Computed values

Task: estimate the vdW-DF2 result for LiSr₂AuO₄ in P4/mmm.
Answer: Debye temperature from elastic constants 336.4 K

Q: What does HSE06 give for SrNbNO₂ in Ima2 (under 5 GPa)?
A: The V/N is 12.9 Å^3/atom.

Q: What does GGA-PBEsol give for Co₂Pt₂PdNi in P4mm ((001) biaxial strain, ε = -1.5%)?
A: The lattice constant a is 2.619 Å, the lattice constant c is 11.06 Å, the ρ is 14.74 g/cm3, the average nearest-neighbor distance is 2.603 Å, the shortest Pd–neighbor distance in the first coordination shell is 2.594 Å and the longest Pd–neighbour distance in the first coordination sphere is 2.620 Å.

In experiments on TiO2 (rutile, P42/mnm), the formation enthalpy is -930 kJ/mol.
Q: What does SevenNet-0+D3(BJ) (machine-learned potential) give for TiO₂ in P6₂22 (initial structure: P6222)?
A: The enthalpy of formation is -2.96 eV/atom.

Task: estimate the LDA result for L10 NbIr (ε_biax = -2.4% in the (100) plane, all other strains zero).
Answer: electronic DOS in a window of about ±0.2 eV centered on the Fermi energy 0.763 states/eV per atom and mean magnitude of the group velocity on the Fermi surface 6.479 10⁵ m/s

Task: estimate the GGA-PBEsol result for UPd₂Pb₂ in I4/mmm.
Answer: enthalpy of formation 0.20 eV/atom

Task: estimate the TM result for HfTiVN₄ in Cmc2₁.
Answer: calculated energy band gap 0.00 eV

Task: estimate the GGA-PBEsol result for HfZr₃P₄ in P3̄m1 (P3̄m1 site ordering, fraction of unlike pairs = 20%).
Answer: enthalpy of formation -1.46 eV/atom

Task: estimate the r²SCAN result for ScRe₅ in C2/m.
Answer: enthalpy of formation 0.04 eV/atom

Q: What does r²SCAN give for GaAlN₂ in C2/m?
A: The direction-averaged hole mass mh (harmonic mean) is 0.640 mₑ.

Task: estimate the GGA-PBEsol result for Fe3Co3Ni2 in Fmmm (on the lattice of Fe3Co3Pd2).
Answer: electronic DOS in a window of about ±0.2 eV centered on the Fermi energy 0.988 states/eV per atom, spin polarization around the Fermi energy -67.77 % and maximum site-projected spin moment 2.725 μ_B

Q: What does HSE06+D3 give for C₁₆H₂₄Br₄CuN₂ in C2?
A: The maximum site-projected spin moment is 0.549 μ_B.